HfO₂ (space group Pca2₁, #29), Sc–Ta defect pair (Sc_Hf–Ta_Hf), charge +1, spin 1/2, about C1 symmetry, nucleus: Sc with 7 O at 2.10 to 2.30 Å, part of the defect, 2.15 Å from the atom with the most spin / r2SCAN on HSE06 geometries (remark: the electron may be partly the host's own) / Voronoi spin population of the atom: -0.013 electrons
gaseous SiHBrI, name: bromoiodosilyl radical / binary-encounter-Bethe (BEB) theory on G0W0 levels//ωB97X-D3(BJ) (remark: not checked against measurements) / electron-impact TICS at 70 eV: 13.5 Å² / electron-impact TICS at 100 eV: 12.3 Å² / electron-impact TICS at 200 eV: 8.92 Å² / electron-impact TICS at 500 eV: 4.88 Å² / electron-impact TICS at 1000 eV: 2.87 Å²
GaN, Si–vacancy defect pair (Si_Ga–V_Ga), net spin 1 μB at charge -1 and 0 μB at charge -2 / DD-r2SCAN (remark: such values missed their lab check) / emission FWHM at 0 K for electron capture in charge state -1: 0.44 eV / emission FWHM at 0 K for hole capture in charge state -2: 0.39 eV
gaseous Hf(NMe2)3(SMe), name: tris(dimethylamido)(methanethiolato)hafnium / G0W0@ωB97X-D3(BJ)//ωB97X-D3(BJ) (remark: not checked against measurements) / ionisation energy of occupied level 1, counted from the highest, degenerate levels grouped: 8.1 eV / ionisation energy of occupied level 2, counted from the highest, degenerate levels grouped: 8.4 eV / ionisation energy of occupied level 3, counted from the highest, degenerate levels grouped: 8.7 eV / ionisation energy of occupied level 4, counted from the highest, degenerate levels grouped: 9.3 eV / ionisation energy of occupied level 5, counted from the highest, degenerate levels grouped: 11.2 eV / ionisation energy of occupied level 6, counted from the highest, degenerate levels grouped: 12.0 eV
Ta2N (space group P-31m), Mo migration by the interstitial mechanism / RPBE on r2SCAN geometries (remark: not checked against measurements) / E_m in the (001) plane: 1.82 eV / activation energy for migration in three dimensions: 1.96 eV
MFM capacitor at V = 0 (film: Pca21 ZrO₂ (001), both electrodes: Mo (110)), 8 cation planes thick, bcc Mo strained to fit the film, abrupt single-domain model, polarization counted from cubic fluorite, with 1 O removed for each outermost cation at its top interface, polarized toward the top interface / r2SCAN+rVV10 (remark: not checked against measurements) / out-of-plane polarization at the film center normalized to the bulk value: 78 %
non-crystalline In–Ga–Zn oxide with [In]:[Ga]:[Zn] = 4:1:1, In atom (bonded to 6 O; 3.53 Å from the defect) at an O vacancy (charge 0; the missing O was bonded to 2 In and 1 Ga; nearest metals Ga at 1.6 Å, In at 1.8 Å, In at 2.5 Å, In at 3.3 Å and In at 3.5 Å) / LAK on r2SCAN geometries (remark: such values missed their lab check, which had only other elements; a learned potential made the glass) / quadrupole coupling constant C_Q of ¹¹⁵In: 60 MHz
perovskite LaLuO3, (110) film at -2% biaxial strain, space group Pnma, pseudocubic axes a ≤ b, single domain at 0 K and fixed strain / r2SCAN+rVV10 with PBEsol's Born charges and ε∞ (remark: not checked against measurements) / ΔD/(ε_0 ΔE) normal to the film between E = ±1 MV/cm: 25.3 / out-of-plane induced polarization at 1 MV/cm: 2.15 μC/cm2 / energy-storage density W at 1 MV/cm normal to the film: 1.08 J/cm³
rutile (TiO₂), Cr dopant on a Ti site, net spin 1 μB at charge +1 and 2 μB at charge 0 / DD-r2SCAN (remark: a lower electronic state was found; depends on the cell's size; the host also self-traps holes; such barriers missed their lab check, and real ones can be far lower) / classical thermal barrier for hole capture from the 1D configuration-coordinate model, starting charge state 0: 0.01 eV / Marcus-theory energy barrier to hole capture, initial charge 0: 0.01 eV
interstitial W in amorphous HfO₂, mean over cells' lowest sites / HSE06 on r2SCAN geometries (remark: not checked against measurements; a learned potential made the glass) / trap level E_t − E_v (6+/5+): 2.43 eV / trap level E_t − E_v (2+/0): 3.91 eV
amorphous gallium zinc oxide with an atomic Ga:Zn ratio of 1:2, O atom (bonded to 1 Ga and 3 Zn; 3.04 Å from the defect) at interstitial H (charge +1; as a hydroxyl; nearest metals Ga at 2.4 Å, Zn at 2.5 Å, Zn at 2.6 Å, Zn at 2.8 Å and Ga at 2.9 Å) / r2SCAN (remark: not checked against measurements; a learned potential made the glass; includes a lasting rearrangement of the glass; without the cell's charged background, about 0.2 eV higher per unit of positive charge; with the core hole its sign may differ) / O 1s binding energy shift in the initial-state approximation, relative to the O mean in the pristine film: 0.27 eV / ΔE_B(O 1s, initial state) with respect to the same site in the defect-free cell: -0.17 eV
the reaction ScCp2Cl* → Sc(cyclo[CCHCHCHCH])CpCl* + H* on Al/Sc-terminated Al3Sc(111) precovered with 2.5 (Cp) per nm², 2.03 nm² cell / rev-vdW-DF2 (remark: this method missed its lab check on clean surfaces' barriers; the surface itself rearranges) / transition-state destabilization relative to the clean surface, both energies referenced to the gas (positive = less stable): 1.01 eV
amorphous gallium zinc oxide with an atomic Ga:Zn ratio of 1:5, O atom (bonded to 4 Zn; 3.04 Å from the defect) at an O vacancy (charge +2; the missing O was bonded to 4 Zn; nearest metals Zn at 2.1 Å, Zn at 2.4 Å, Zn at 2.6 Å, Zn at 3.0 Å and Ga at 3.2 Å) / HSE06 on r2SCAN geometries (remark: such values missed their lab check; a learned potential made the glass; includes a lasting rearrangement of the glass; the sign means little, as η is near 1) / C_Q (e²qQ/h) of ¹⁷O: -2.89 MHz
diamond(100)-(2×1), with one H on each dimer atom, after replacing 4.0 H per nm² by Br, 1.01 nm² cell / r2SCAN+rVV10 (remark: this method missed its lab check on level shifts) / highest occupied energy level in the top half of the slab with respect to vacuum: -5.90 eV / conduction band edge of the slab's upper half on the absolute (vacuum) scale: -1.67 eV
Cu substituting for Ru at the Σ5 (210)[001] symmetric tilt grain boundary in RuAl with the CsCl structure, one solute atom per 1.19 nm² / PBEsol (remark: not checked against measurements) / Δ(2γ_int) per solute atom in the Rice-Wang model, solute in the as-cleaved position (negative = embrittling): -0.05 eV
Ge(111), with one H on each top Ge atom, etch step (*Ge)GeF3 + HF(g) + H2O(g) → *GeH + GeF4(g) + H2O(g) (HF breaking the last Ge-Ge back bond, with H2O as the proton's relay; once the site has reacted with 2 HF), 1.25 nm² cell / RPBE//r2SCAN+rVV10 (remark: r2SCAN+rVV10 missed its lab check on barriers; a barrierless path may exist; a better way to the gas may need less; a lower path may exist; other bonds change too; the product probably lies well above its usual form) / overall activation energy (maximum energy rise from any state to any later state, desorption included): 2.32 eV
Si(111), with one OH on each top Si atom, ordered monolayer of the aminosilane C16H37NSi (O-H* + R-SiMe2(NMe2) → O-SiMe2R* + HNMe2, R = dodecyl), 2.61 molecules per nm², 1 per cell / rev-vdW-DF2 / number of gauche dihedrals in the tail chains: 0 per cell / average number of bonds anchoring the adsorbate to the surface: 1 per molecule / distance from the adsorbed molecule's Si to the surface O it is bonded to: 1.68 Å
wurtzite BeO (space group P6₃mc, #186), Pb dopant on a Be site / DD-RSH-CAM (remark: spin-orbit coupling matters here, and is left out; the host's gap may be too wide) / trap level E_t − E_v (2+/+): 4.40 eV / trap depth E_c − E_t (2+/+): 7.27 eV / trap level E_t − E_v (+/0): 5.14 eV / trap depth E_c − E_t (+/0): 6.52 eV / trap level E_t − E_v (0/-): 9.32 eV / trap depth E_c − E_t (0/-): 2.34 eV
reaction Cu(hfac)(cod)(g) + 1/2 [AlI3]2(g) + 10 H2(g) → CuAl(s) + cod(g) + CH3CCH(g) + C2H4(g) + 2 H2O(g) + 6 HF(g) + 3 HI(g), cod: 1,5-cyclooctadiene, hfac: hexafluoroacetylacetonate / ωB97M-V with measured sublimation enthalpies and rev-vdW-DF2's formation energy of the solid (remark: this method missed its lab check) / ΔH_r at 298 K: 0.35 eV
(101)-oriented alpha-cristobalite SiO₂ with 4.9 Q3 Si-OH surface sites per nm², band of the Si-O stretch of OH bonded to Si (mixed with the motion of the slab's own bonds; the lower in wavenumber of 2 such; one mode per cell) at the reacting site before the step O-HfCl3* + H2O2 → O-HfCl2(OOH)* + HCl (earlier: HfCl4 binds at O-H and loses Cl as HCl), 1.6 nm² cell / r2SCAN+rVV10 / average length of the bonds undergoing the stretching vibration: 1.634 Å / interatomic force constant along the bond axis, from the Cartesian Hessian: 25.3 eV/Å² / fraction of the band's vibrational character from the assigned motion: 73 %
amorphous phase of InGaZnO₄ (3 K/ps quench), O atom (bonded to 1 In and 3 Zn; to 1 In and 4 Zn without the defect; 2.75 Å from the defect) at an O vacancy holding one H (charge -1; as H on metal; the missing O was bonded to 2 In and 1 Zn; nearest metals In at 1.8 Å, In at 1.9 Å, Zn at 2.2 Å, Ga at 3.3 Å and Zn at 3.5 Å) / HSE06 on r2SCAN geometries (remark: such values missed their lab check; a learned potential made the glass; it may ionize in a larger cell; metals trap two of the electrons, and in HSE06 such forms are almost never as stable as charge +1) / C_Q (e²qQ/h) of ¹⁷O: 2.21 MHz
θ-TaN(0001), with a full layer of NH in the places of the next N, band of the symmetric Ta-N stretch of NH bonded to three Ta (mixed with the skeletal bend at NH bonded to three Ta; 11 modes per cell), 0.9 nm² cell / r2SCAN+rVV10 (remark: not checked against measurements; an idealized termination) / IR intensity per cell with the field normal to the surface: 0.0 km/mol
gaseous Pt(acac)2, name: bis(acetylacetonato)platinum / binary-encounter-Bethe (BEB) theory on G0W0 levels//ωB97X-D3(BJ) (remark: not checked against measurements) / Maxwellian EII rate coefficient at kT_e = 2 eV: 1.6e-15 m³/s / Maxwellian EII rate coefficient at kT_e = 3 eV: 1.1e-14 m³/s / Maxwellian EII rate coefficient at kT_e = 5 eV: 5.9e-14 m³/s / Maxwellian EII rate coefficient at kT_e = 10 eV: 2.8e-13 m³/s
W substituting for Si at the Σ11 (113)[1-10] symmetric tilt grain boundary in fluorite NiSi2, one solute atom per 0.72 nm² / RPBE (remark: not checked against measurements) / segregation energy from its most stable form, off the lattice sites beside an empty Si site, in bulk NiSi2 (negative if bound) (most stable site): -0.69 eV
zinc-blende CdTe (space group F-43m), As on Te's site, net spin 1 μB at charge 0 and 0 μB at charge -1 / HISS (remark: one charge is never the lowest (negative U); such values missed their lab check) / vertical emission energy for radiative electron capture at charge state 0: 1.05 eV / vertical excitation energy from the VBM to the defect level, initial charge state 0: 0.80 eV
amorphous indium zinc oxide with an atomic In:Zn ratio of 5:1, O atom (bonded to 3 In at 2.11 to 2.15 Å), defect-free, quenched sample 3 / LAK on r2SCAN geometries (remark: such values missed their lab check; a learned potential made the glass) / C_Q (e²qQ/h) of ¹⁷O: 4.56 MHz
gaseous CrF5, name: chromium pentafluoride / B2GP-PLYP-D3(BJ)//ωB97X-D3(BJ) (remark: not checked against measurements; this method's vertical and adiabatic electronic energies are in an impossible order, so at least one is poor) / vertical ionization energy: 11.44 eV
4H-SiC, F–Ga defect pair (F_C–Ga_Si), 4H polytype, charge +1, spin 1/2, on the hexagonal site of Si and the quasi-cubic site of C, about C1 symmetry, nucleus: C with 4 Si at 1.88 to 1.89 Å, 4.59 Å from the atom with the most spin / r2SCAN on HSE06 geometries (remark: this charge is never the stable one) / Voronoi spin population of the atom: 0.015 electrons
monoclinic ZrO₂, Si–Si defect pair (Si_Zr–Si_Zr), charge -1, spin 1/2, about C1 symmetry, nucleus: Zr with 7 O at 2.07 to 2.26 Å, 3.37 Å from the atom with the most spin / r2SCAN on HSE06 geometries (remark: hardly checked against measurements for such a metal; this charge is never the stable one; the orbital term is left out, and may be large; the isotropic part lacks core polarization; in a test radical the isotropic part was over 25% off the all-electron value) / ⁹¹Zr anisotropic hyperfine coupling constant b (A∥ = a + 2b): -4.56 MHz
thermal ALD of TiAl on Al-terminated γ-TiAl(110) from TiI4, then Al(N(CH3)2)3, then H2, doses: 10 Pa for 2 s then 100 Pa for 10 s then 100 Pa for 10 s, with 5 s purges / a mean-field microkinetic model on rev-vdW-DF2 (worse than guessing on published processes) (remark: this model missed its lab check; saturation is unsure, as dense layers rebuild the surface; no growth of TiAl, with solid TiC favoured; that may be false, as this functional puts deposition too far uphill) / net Al gain per ALD cycle at a substrate temperature of 100 °C: -0.0063 atoms/nm² / net Ti gain per ALD cycle at a substrate temperature of 100 °C: 0.00 atoms/nm²
polar orthorhombic Hf₀.₇₅Zr₀.₂₅O₂ (space group 29) with cation-site Mg at 6.25% and compensating O vacancies on 3.12% of the O sublattice, stress-free, one quasi-random Hf23Zr7Mg2O62 cell, single domain, axis 1 the long one and 3 along the polarization as counted from fluorite / PBEsol (remark: not checked against measurements) / stiffness coefficient C44: 74 GPa / stiffness coefficient C55: 77 GPa / stiffness coefficient C66: 103 GPa
ZnTe (space group F-43m), P on Te's site next to a vacancy of Te, charge +1, Cs symmetry, local vibrational mode: the 4th highest of 4, mostly of atoms other than the defect's P / r2SCAN / fraction of the mode's kinetic energy on a Zn atom 2.32 Å from the defect's P atom (larger fraction of 2 such atoms): 0.20 / fraction of the mode's kinetic energy on a Zn atom 2.32 Å from the defect's P atom (smaller fraction of 2 such atoms): 0.20 / fractional contribution to the mode kinetic energy from a Zn neighbour 2.27 Å away from the P of the defect: 0.20 / fractional contribution to the mode kinetic energy from a Zn neighbour 2.34 Å away from the P of the defect: 0.14 / fraction of the mode's kinetic energy on a nearby Zn atom: 0.02